Simulation summary

| formula | space group | system | functional | remark | result |
|---|---|---|---|---|---|
| TaRhP | Pnma | S_{P} defect, sublattice concentration 1/8 | OFR2 | - | density of states within about 0.4 eV of the Fermi level 0.539 states/eV per atom |
| corundum-type Ti2O3 | R-3c | Ge substituting for Ti, 1 in 16 | GFN1-xTB (tight binding) | - | density of states within about 0.4 eV of the Fermi level 1.458 states/eV per atom |
| CaHfNi2 | P4/mmm | - | optPBE-vdW | - | density of states within about 0.4 eV of the Fermi level 0.650 states/eV per atom; shear modulus (Hill average) 37.92 GPa; Young's modulus (Hill average) 98.29 GPa; elastic constant C11 141.8 GPa; elastic constant C12 61.18 GPa; elastic constant C13 44.87 GPa |
| HfTiWGe6 | P2 | neutral Va_{Ge} defect (next to 5 Ge, 1 Hf, 1 Ti and 3 W), 36-atom simulation cell | HSE06 | - | density of states within about 0.4 eV of the Fermi level 0.290 states/eV per atom |
| In4GaAlSb6 | C2 | Sn_{In} defect (site 1 of 4), Sn doping level: 12.5% | r2SCAN | - | density of states within about 0.4 eV of the Fermi level 0.387 states/eV per atom |
| A15 V3Pd | Pm-3n | - | mBEEF | - | density of states within about 0.4 eV of the Fermi level 1.267 states/eV per atom |
| Ca2AuCu3Ge4 | P-4m2 | - | PBEsol | - | density of states within about 0.4 eV of the Fermi level 0.373 states/eV per atom |
| Ti3Ga2O | P4_132 | Al_{Ga} defect, sublattice concentration 1/8 | PBEsol | - | density of states within about 0.4 eV of the Fermi level 0.485 states/eV per atom |
| Ru2Cl5I | Amm2 | - | r2SCAN | - | density of states within about 0.4 eV of the Fermi level 0.669 states/eV per atom |
| HfAuIn | I4/mmm | neutral In_{Hf} defect, 30-atom simulation cell | SG4 | - | density of states within about 0.4 eV of the Fermi level 0.400 states/eV per atom |
| Bi2Te3-type In2Te3 | - | Sb_{Te} defect (6-fold site), sublattice concentration 1/21 | rVV10 | - | density of states within about 0.4 eV of the Fermi level 0.451 states/eV per atom |
| TaMoWReSe8 | Pmm2 | - | MS-B86bl | - | density of states within about 0.4 eV of the Fermi level 0.406 states/eV per atom |
| Fe13Co2Pt | P4/mmm | Ni_{Fe} defect (site 4 of 4), Ni doping level: 3.85% | r2SCAN | - | density of states within about 0.4 eV of the Fermi level 0.472 states/eV per atom; spin polarisation near the Fermi level -44.25 %; net spin moment of the cell 78.73 μB; largest spin moment on one atom 3.002 μB |
| Y5Zr3N8 | R-3m | neutral Va_{Y} defect (site 2 of 3), 32-atom simulation cell | r2SCAN | - | density of states within about 0.4 eV of the Fermi level 0.132 states/eV per atom |
| purple gold (AuAl2) | - | Ni_{Al} defect, sublattice concentration 1/16 | LDA | - | density of states within about 0.4 eV of the Fermi level 0.378 states/eV per atom |
| SrPtPd2As | C2/m | Ba_{Sr} defect, sublattice concentration 1/6 | PBEsol | - | density of states within about 0.4 eV of the Fermi level 0.461 states/eV per atom |
| Ni2CuAl3 | P2_1/m | neutral Va_{Cu} defect, 24-atom simulation cell | HSE06 | - | density of states within about 0.4 eV of the Fermi level 0.230 states/eV per atom |
| Fe5Al3B2 | P4/mbm | O_{B} defect, O doping level: 12.5% | r2SCAN | doubtful | density of states within about 0.4 eV of the Fermi level 0.576 states/eV per atom; spin polarisation near the Fermi level -18.77 %; net spin moment of the cell 21.32 μB; largest spin moment on one atom 2.524 μB |
| TiIrGe | Pnma | neutral Va_{Ge} defect, 24-atom simulation cell | HSE06 | - | density of states within about 0.4 eV of the Fermi level 0.363 states/eV per atom |
| La2Pd3Ge5 | C2/c | neutral Ge_{i} defect, 40-atom simulation cell | PBEsol | - | density of states within about 0.4 eV of the Fermi level 0.352 states/eV per atom |
| Sr4TaTi3O12 | Im-3m | neutral Va_{Sr} defect, 40-atom simulation cell | PBEsol | - | density of states within about 0.4 eV of the Fermi level 0.000 states/eV per atom |
| ZrTa7C4 | P3m1 | - | PBEsol | - | density of states within about 0.4 eV of the Fermi level 0.452 states/eV per atom; highest zone-centre vibration of the computed cell 678.4 cm⁻¹; energy of mixing from Ta2C and Zr2C in the P-3m1 structure 18.68 meV/atom |
| Pd2Te2SeS | - | Cl substituting for Se in a sheet, 1 in 4 | HSE06+D3(BJ) | - | density of states within about 0.4 eV of the Fermi level 0.297 states/eV per atom |
| Sr2PtZn3Ge4 | P-4m2 | neutral Ge_{Zn} defect (5-fold site), 30-atom simulation cell | r2SCAN | - | density of states within about 0.4 eV of the Fermi level 0.289 states/eV per atom |